Calculated properties

PuTeBr in Cmcm | r2SCAN+rVV10 | net magnetization 0.0 μB/atom